Simulation summary

## tetragonal Ga2MgSiN4 (I-42m), neutral nitrogen vacancy, N-rich
DFT (r2SCAN) results
formation energy: 4.77 eV

## orthorhombic Ba5Sb4 (Cmce), neutral barium vacancy, site 4a at 0 0 0, Ba-rich
r2SCAN+rVV10 results
formation energy: 3.19 eV

## orthorhombic PtGe2 (Pnnm), neutral platinum vacancy, Pt-rich
DFT (r2SCAN) results
formation energy: 2.70 eV

## triclinic ordered Hf0.5Ti0.5O2 (P-1), neutral titanium vacancy, Ti-rich
DFT (r2SCAN) results
formation energy: 13.97 eV

## ε-TiO, neutral oxygen vacancy, O-rich
r2SCAN+U results
formation energy: 6.06 eV

## cubic In2Zn5Ba3O11 (F-43m), neutral barium vacancy, Ba-rich
DFT (r2SCAN) results
formation energy: 7.82 eV

## cubic InTlFr2F6 (Fm-3m), neutral thallium vacancy, Tl-rich
DFT (r2SCAN) results
formation energy: 2.99 eV

## Sr5Nb5O17 (Pnnm), neutral O vacancy, site 4g at 0.29 0.29 0, O-rich
DFT (r2SCAN) results
formation energy: 5.74 eV

## orthorhombic CH3CsN2O (P212121), neutral oxygen vacancy, O-rich
r2SCAN+rVV10 results
formation energy: 4.55 eV

## WC-type MoC, neutral molybdenum vacancy, Mo-rich
DFT (r2SCAN) results
formation energy: 6.00 eV

## BiSbTe3 (R3m), neutral Te vacancy, site 3a at 0 0 0.39, Te-rich
r2SCAN+rVV10 results
formation energy: 1.67 eV

## hexagonal Ta7BiO19 (P-6c2), neutral oxygen vacancy, site 4h at 1/3 2/3 0.17, O-rich
DFT (r2SCAN) results
formation energy: 4.69 eV